PET-OMAD-S (machine-learned potential) run on Ge1 N2 (No. 205), at the lattice parameters of SiN2 finished: lowest optical phonon at the zone centre (negative if imaginary) = 245.6 cm⁻¹
r2SCAN run on In1 Mg2 Sc1 (No. 123) finished: lowest optical phonon at the zone centre (negative if imaginary) = 136.8 cm⁻¹
PET-OMAD-S (machine-learned potential) run on Ga2PN (P4/mmm), +2.4% biaxial strain in the (001) plane finished: lowest optical phonon at the zone centre (negative if imaginary) = -264.0 cm⁻¹
MACE-MPA-0 (machine-learned potential) run on Au1 I1 O2 Sr2 (No. 166) finished: lowest optical phonon at the zone centre (negative if imaginary) = 43.03 cm⁻¹